First-principles data

compound  case  theory  remark  mean d(M–NH3) for surface NH3 bonded to 1 cation [Å]  mean Bader charge qB of surface NH3 ligands bound to 1 metal centre [e]  mean bond length of surface oxygen with 2 cation neighbours [Å]  average Bader charge of 2-fold coordinated surface O [e]  mean bond length of surface oxygen with 4 cation neighbours [Å]  average Bader charge of 4-fold coordinated surface O [e]
Pca2_1 HfO2 (010) slab in vacuum (6 cation layers)  P ∥ c, 1 NH3(ads) per face, 26 Å² cell  r2SCAN+rVV10  not checked against measurements  2.30  0.07  2.00  -1.26  2.21  -1.36